Q: What does HSE06 give for a silicon–nitrogen divacancy in beta-Si₃N₄ (space group P6₃/m) (charge +1, spin 1, on the N site with 3 Si at a mean 1.73 Å, about C1 symmetry, nucleus: N with 3 Si at 1.70 to 1.74 Å, 4.83 Å from the atom with the most spin, mean of 2 alike)?
A: The principal component of A(¹⁴N) with the smallest absolute value is 1.76 MHz, the nitrogen-14 hyperfine interaction tensor eigenvalue with the middle absolute value is 1.83 MHz, the largest-magnitude principal component of the nitrogen-14 hyperfine interaction is 5.85 MHz and the core polarisation term of the ¹⁴N isotropic HFCC is -1.22 MHz.